formula; space group; theory; G-modulus [GPa]; E [GPa]; Poisson's ratio ν; density [g/cm³]; bulk modulus −V(∂P/∂V) [GPa]; universal anisotropy index A^U
orthorhombic Ti2CuN; Cmcm; r²SCAN; 92.2; 237; 0.28; 5.99; 181; 0.60
triclinic C16H20CuN14; P-1; r2SCAN+rVV10; 7.5; 20.0; 0.33; 1.76; 18.7; 4.8
tetragonal Ta4Fe5Zn; P4/mmm; r²SCAN; 85.4; 223; 0.31; 12.7; 191; 0.03
cubic DyPtBi; F-43m; r²SCAN; 47.0; 122; 0.30; 12.6; 99.8; 0.00
NdNiIn; P-62m; r²SCAN; 27.6; 74.7; 0.35; 8.23; 84.2; 1.5
Ba7As4O; C2/m; r2SCAN+rVV10; 14.2; 36.7; 0.29; 4.90; 28.8; 1.3
orthorhombic Zr6FeNi; Amm2; r²SCAN; 32.2; 87.2; 0.35; 6.84; 99.4; 0.42
Tl3OBr; P63/mmc; r2SCAN+rVV10; 12.7; 33.4; 0.31; 8.88; 29.2; 0.75
Ca2ZrSi4O12; P21/m; r²SCAN; 48.2; 123; 0.28; 3.09; 91.1; 0.33
monoclinic Sc6GeP2S3; C2/m; r²SCAN; 67.3; 164; 0.22; 3.71; 96.9; 0.31
Fe(NH3)2C2O4; C2/c; r2SCAN+U+rVV10; 5.7; 16.0; 0.39; 1.93; 22.4; 3.9
YCu2Ga2; P4/nmm; r²SCAN; 41.3; 109; 0.33; 7.03; 105; 0.53
Co2VAl; Fm-3m; r²SCAN; 122; 306; 0.25; 6.95; 206; 0.40
monoclinic MnRhIr4; C2/m; r²SCAN; 179; 449; 0.25; 18.4; 300; 0.30
cubic Cu3ZrSe4; P-43m; r²SCAN; 16.2; 41.8; 0.29; 5.35; 32.7; 0.74
monoclinic Zr2Mo4Ga3C3; C2/c; r²SCAN; 99.9; 253; 0.27; 7.96; 180; 0.08